Calculated properties

## GaAl$_{3}$P$_{4}$ (space group P$\bar{4}$3m), Ir$_{Al}$ defect, atomically ordered alloy
DD-RSH-CAM results
remark: a charge may not be stable
lower end of the stable charge-state range: -2 e